{"formula": "second transition state in the aqueous cleavage of the Hf-O bond of Hf(OSiH₃)₂(OH)-OSiH₃ (a cluster model of Hf silicate) by H₃PO₄", "case": "3 further explicit waters, etchant at 1 mol/L, a path on which the metal first binds the new group; at this point: 2 H transfers", "xc": "B3LYP-D4/C-PCM", "Hf–O distance to the leaving group [Å]": 2.148, "imaginary frequency magnitude [cm^-1]": 640}
{"formula": "the gas-phase protolysis Hf(CH3O)2(OH)2 + H2O → Hf(CH3O)(OH)3 + CH3OH", "xc": "ωB97X-D3(BJ)", "length of the reacting Hf–O bond in the first reactant [Å]": 1.93, "Hf–O Mayer bond order in the first reactant (reacting bond)": 0.99, "atomic charge of Hf in the first reactant from Hirshfeld population analysis [e]": 0.88, "length of the reacting H–O bond in the second reactant [Å]": 0.96, "Mayer's bond order for the reacting hydrogen-oxygen bond in the second-listed reactant": 1.00}
{"formula": "the gas-phase protolysis Hf(CH3O)3(OH) + H2O → Hf(CH3O)2(OH)2 + CH3OH", "xc": "ωB97X-D3(BJ)", "length of the reacting Hf–O bond in the first reactant [Å]": 1.93, "Hf–O Mayer bond order in the first reactant (reacting bond)": 0.99, "atomic charge of Hf in the first reactant from Hirshfeld population analysis [e]": 0.88, "length of the reacting H–O bond in the second reactant [Å]": 0.96, "Mayer's bond order for the reacting hydrogen-oxygen bond in the second-listed reactant": 1.00}
{"formula": "gas-phase protolysis Hf(N(CH3)2)3Cp + HCOOH → Hf(N(CH3)2)2(HCOO)Cp + HN(CH3)2", "xc": "ωB97X-D3(BJ)", "Hf-O bond length in the first product (bond formed by the reaction) [Å]": 2.27, "MBO of the newly formed Hf–O bond in product 1": 0.96, "partial atomic charge (Hirshfeld) on Hf in product 1 [e]": 0.63, "new H–N bond length in the second product [Å]": 1.01, "BO_Mayer(H–N) of the new bond in product 2": 0.98}